Formula & Symmetry & System & Functional & Remark & Result & expt. \\
\hline
monoclinic W$_3$MoS$_4$Te$_4$ & Pm & point defect Br$_{\mathrm{S}}$ (site 2 of 4), sublattice concentration 1/8 & PET-OMat-S (machine-learned potential) & doubtful: it includes the strain energy of another functional's geometry & substitutional energy 0.8 eV & - \\
rhombohedral TiTaCN & R3m & point defect Se$_{\mathrm{C}}$, sublattice concentration 1/7 & DFT (PBEsol) & - & substitutional energy 3.2 eV & - \\
Cs2H2SeSO8 & Pc, #7 & - & PBE0@PBE & - & computed bandgap 6.8 eV & - \\
orthorhombic HfO$_2$ & Pca2$_1$ & (100) facet, thickness t = 5.2 Å & DFT (r2SCAN) & - & electron affinity 3.1 eV & HfO2 (phase not stated): electron affinity = 2.7 eV \\
CsCd4As3 & R-3m & - & DFT (r2SCAN) & - & DOS within ~0.4 eV of E$_F$ 0.071 states/eV per atom & - \\
trigonal Mg$_3$Cd$_3$S$_3$TeSe$_2$ & P31m & - & DFT (PBE) & - & computed bandgap 1.4 eV & - \\
orthorhombic MgCd$_2$ZnS$_2$O$_2$ & Amm2 & (110) facet, thickness t = 8.7 Å & DFT (PBE) & - & mean nearest-neighbour (NN) spacing 2.091 Å; film thickness measured between the outermost atomic centers 7.814 Å; shortest interatomic distance 1.866 Å & - \\
InAl3O6 & R3 & neutral O vacancy (4-fold site), 40-atom cell, from the pure elements & DFT (r2SCAN) & - & ΔE$_f$ 5.2 eV & - \\
alumotantite (AlTaO$_4$) & - & point defect V$_{\mathrm{Ta}}^{×}$, simulation box of 48 atoms & SCAN & - & net spin magnetic moment per cell 5 μB; largest single-site spin moment (m$_{max}$) 0.997 μB & - \\
orthorhombic Ge & Cmcm & (001) facet, H-passivated thin film, t = 13.2 Å & DFT (PBEsol) & doubtful: the k-points may have missed a band edge, or a crossing of bands & electron affinity 3.9 eV & - \\
ZrVSe4 & Pc & (010) surface, 12.6 Å film & DFT (PBEsol) & - & E$_{vac}$ − E$_F$ 5.2 eV & - \\
monoclinic Ru$_3$Rh$_4$ & C2/m & (100) facet, thickness t = 8.9 Å & DFT (LDA) & - & E$_{vac}$ − E$_F$ 4.8 eV & - \\
Ti4BNS2 & P-3m1 & C substituting for N, 1 in 4 & MACE-MPA-0 (machine-learned potential) & - & substitutional energy 1.3 eV & - \\
trigonal InAlAsSb & P3m1 & point defect V$_{\mathrm{In}}^{×}$, 36-atom cell, μ$_i$ = μ$_i$(pure element) & DFT (PBE) & doubtful: it includes the strain energy of another functional's geometry & ΔE$_f$ 2.6 eV & - \\
chalcopyrite-type LiPN$_2$ & - & (110) facet, thickness t = 6.4 Å & PBE+D3(BJ) & - & ionization potential (IP) 5.9 eV & - \\
rhombohedral GeBiInTe$_4$ & R3m & 2D form, 1 monolayer & PBE+rVV10L & doubtful & ionization potential (IP) 5.0 eV & - \\